{"compound": "gaseous nBuOH", "system": "name: 1-butanol", "method": "binary-encounter-Bethe (BEB) theory on G0W0 levels//ωB97X-D3(BJ)", "remark": "not checked against measurements", "E(σ_max) for electron-impact ionization [eV]": 77}
{"compound": "reaction Mo(PF3)6* → Mo(PF3)5* + PF3* on Si-terminated tetragonal MoSi2(112) precovered with 1.2 N(CH3)2 per nm²", "system": "supercell area of 1.65 nm²", "method": "harmonic transition-state theory on r²SCAN+rVV10//rev-vdW-DF2", "remark": "the same calculation in rev-vdW-DF2 missed its lab check on clean surfaces' barriers; may be too fast, as any rise to the separated fragments isn't counted", "lg(k_fwd/s⁻¹) at 200 °C": -2.3, "lg(k_fwd/s⁻¹) at 300 °C": 0.4, "lg(k_fwd/s⁻¹) at 400 °C": 2.4, "decadic logarithm of the reactive sticking coefficient at 300 °C in the absence of blocking by the layer": -11.4}
{"compound": "P diffusion in bulk Mo", "method": "GGA-PBEsol", "remark": "the same calculation in r2SCAN missed its lab check", "substitutional P energy relative to the most stable P site there [eV]": 0.00, "energy of substitutional P paired with an Mo-site vacancy, relative to the lowest-energy P state there [eV]": 2.69, "relative energy of the P interstitial or interstitialcy, referenced to the most stable P state there [eV]": 4.05}
{"compound": "dissociative electron attachment to gas-phase Cr(CO)5(PH3) producing Cr(CO)4(PH3)⁻ and CO", "method": "B2GP-PLYP-D3(BJ)//ωB97X-D3(BJ)", "remark": "not checked against measurements; spin-contaminated", "thermochemical threshold Eth(0 K) [eV]": 0.74}
{"compound": "amorphous In-Ga-Zn-O (In:Ga:Zn = 3:2:1)", "system": "In atom (neighbours O at 2.07, 2.13, 2.18, 2.21, 2.26 and 2.31 Å; nearest metal In at 2.96 Å; 2.97 Å from the defect) at interstitial H (charge +1; as a hydroxyl; nearest metals In at 2.6 Å, In at 2.7 Å, In at 2.7 Å, Ga at 2.8 Å and In at 3.0 Å)", "method": "r²SCAN", "remark": "such values missed their lab check, which had only other elements; a learned potential made the glass", "C_Q (e²qQ/h) of ¹¹⁵In [MHz]": 109, "ηQ": 0.66}
{"compound": "monoclinic HfO2", "system": "sulfur replacing oxygen neighboring tin replacing hafnium, charge -1, spin 1/2, on the O site with 3 Hf at a mean 2.08 Å, about C1 symmetry, nucleus: S with 1 Sn at 2.38 Å, 3 Hf at 2.39 to 3.06 Å and 1 O at 2.69 Å, part of the defect, 2.38 Å from the atom with the most spin", "method": "PBEsol on HSE06 geometries", "remark": "this charge is never the stable one; the isotropic part lacks core polarization", "A_iso(³³S) [MHz]": 34.2, "anisotropic ³³S hyperfine parameter b (A∥ = a + 2b) [MHz]": 14.6}
{"compound": "amorphous In-Zn oxide (In:Zn = 2:1)", "system": "H atom (of a hydroxyl; nearest O at 0.986 and 1.67 Å; its O has Zn at 1.93 Å (which has 4 O), Zn at 2.19 Å (5 O), In at 2.44 Å (6 O)) at interstitial H (charge -1; as a hydroxyl; nearest metals Zn at 2.5 Å, Zn at 2.6 Å, In at 2.7 Å, In at 2.8 Å and In at 2.9 Å)", "method": "HSE06 on r²SCAN geometries", "remark": "such values missed their lab check, which had only other elements; a learned potential made the glass; metals trap two of the electrons, and in HSE06 such forms are almost never as stable as charge +1; includes a lasting rearrangement of the glass", "electric quadrupole coupling constant C_Q of the ²H nucleus [MHz]": 0.223, "ηQ": 0.04}
{"compound": "(0001)-oriented AlN with three-quarters of a monolayer of fluorine atoms, referenced to the topmost aluminum layer", "system": "surface Al atom (bonded to F and 3 N; 1.7 Å below the adsorbate-free surface's top heavy atom) beside reacted SiMe3Cl (split into C3H9Si (on F) and Cl (on Al)), coverage = 1.00/nm2", "method": "PBEsol ΔSCF on r²SCAN+rVV10 geometries", "remark": "its lab check passed, but had no case like this; the slab has an unscreened polarization field; the slab's own field lowers the top's lines by roughly 0.55 eV against the substrate's; its calibration, in a metal, may not carry over; other products may be lower", "BE(Al 2p3/2) relative to E_vac of the surface prior to adsorption (single-line experimental calibration) [eV]": 79.48}
{"compound": "TS2 for cleavage of the Zr–O bond of the ZrO2 model cluster Zr(OH)3-OZr(OH)3 by HF in water", "system": "4 further explicit waters, etchant at 1 mol/L, a path on which the metal first binds the new group; at this point: 2 H transfers", "method": "ωB97M-V/SMD//B3LYP-D4", "Zr-O WBO (bond to leaving group)": 0.58, "IAO net charge q(Zr) of the central atom [e]": 1.75, "IAO charge q(O) of the leaving atom [e]": -0.85}
{"compound": "hafnon (HfSiO4)", "system": "boron replacing silicon neighboring fluorine replacing oxygen, charge +1, spin 1/2, about Cs symmetry, nucleus: O with 1 B at 1.43 Å and 2 Hf at 2.38 to 2.50 Å, with the most spin", "method": "r²SCAN on HSE06 geometries", "e²qQ/h for ¹⁷O [MHz]": -8.24, "Voronoi spin population of the atom [electrons]": 0.635}
{"compound": "GaAs", "space_group": "F-43m", "system": "Ga on As's site at the As core of the perfect 60° dislocation, Burgers vector 1/2⟨110⟩, line along ⟨110⟩, glide plane (111), core structure: glide set, with a 5/7 ring and a single period, one defect per 16.0 Å of line", "method": "HSE06 on r²SCAN geometries", "remark": "the same calculation in r2SCAN missed its lab check in Si", "binding energy to the dislocation (positive = attractive) for a mid-gap Fermi level, charge state 0 at the core and -1 in the bulk [eV]": 2.13, "Eb to the dislocation (q = +1, Eb > 0 attractive) [eV]": 3.01, "Eb to the dislocation (q = 0, Eb > 0 attractive) [eV]": 2.48}
{"compound": "c-Si", "system": "substitutional gold atom neighboring a substitutional carbon atom, lowest-energy configuration for each charge state", "method": "HSE", "remark": "the spin is unsure", "(0/-1) charge transition level above the VBM at -1.5% hydrostatic volume change [eV]": 0.617, "(0/-1) charge transition level above the VBM at +1.5% hydrostatic volume change [eV]": 0.610, "(0/-1) transition level above the valence band maximum under -2% biaxial (001) in-plane strain, for the lowest-energy orientation [eV]": 0.654, "(0/-1) transition level above the valence band maximum under +2% biaxial (001) in-plane strain, for the lowest-energy orientation [eV]": 0.553, "CTL (0/-1) from the valence band edge at -1% strain, [110] uniaxial loading, most favourable orientation [eV]": 0.611, "CTL (0/-1) from the valence band edge at +1% strain, [110] uniaxial loading, most favourable orientation [eV]": 0.591}
{"compound": "antipolar orthorhombic (Pbca) Hf0.5Zr0.5O2 with Ba on 3.12% of the cation sites and compensating vacancies on 1.56% of the O sites", "system": "clamped to the polar phase's (111) plane at 0% biaxial strain, in its own lowest orientation, one quasi-random Zr16Hf15BaO63 cell", "method": "r²SCAN+rVV10", "average Bader charge of Ba [e]": 1.54, "average Bader charge of Hf [e]": 2.73, "average Bader charge of Zr [e]": 2.68, "average Bader charge of O [e]": -1.35}
{"compound": "SnO2", "space_group": "P42/mnm", "system": "rutile type, shear system (001)[010], other stress components held at zero", "method": "r²SCAN", "remark": "this method missed its lab check", "τ_ideal (true shear stress, first peak) [GPa]": 25.8, "normalized ideal shear strength τ_max/G": 0.260}
{"compound": "Ge(111) surface with its remaining dangling bonds terminated by H", "system": "reaction Cl* + H* → HCl(g) (recombinative desorption) at two neighbouring top atoms (Ge-Cl and Sn-H), 1.25 nm² supercell", "method": "HSE06-D3(BJ)//r²SCAN+rVV10", "remark": "not checked against measurements", "E_rxn to fully separated products [eV]": 2.01}
{"compound": "CH3CH(CH3)NH adsorbed on CoSi2(110) exposing both Co and Si atoms", "method": "r²SCAN+rVV10//rev-vdW-DF2", "remark": "the same calculation in rev-vdW-DF2 missed its lab check", "formation energy (gas-phase references: CH4, NH3, H2) [eV]": 0.77}